Calculated properties

- clean Ta(110), surface Ta atom (bonded to 10 Ta, and to O of the adsorbate; 0.1 Å above the adsorbate-free surface's top heavy atom; Ta-Ta 2.85 to 3.39 Å, Ta-adsorbate O 2.09 Å) beside intact adsorbed hexafluoroacetylacetone (enol), at a coverage of 0.81/nm²: RPBE ΔSCF on r2SCAN+rVV10 geometries (remark: its lab check passed, but had no case like this) Ta 4f7/2 core-level binding energy (CLBE, Fermi-level reference, aligned to one measured peak) 22.45 eV, ΔEB(Ta 4f7/2) relative to the substrate line 0.89 eV
- bare cubic TaN(100), distorted, surface Ta atom (bonded to 5 N, and to Cl of the adsorbate; 0.6 Å below the adsorbate-free surface's top heavy atom; one of 2 alike) beside intact adsorbed SiH2Cl2, coverage 0.65 per nm²: PBEsol ΔSCF on r2SCAN+rVV10 geometries (remark: its lab check passed, but had no case like this; the thin slab distorts; the surface is metastable, as it has a lower form; the slab is probably too thin, so it may be 0.4 eV off; its calibration, in a metal, may not carry over; at best metastable, as a reacted form is lower) Ta 4f7/2 core-level binding energy (CLBE, Fermi-level reference, aligned to one measured peak) 23.74 eV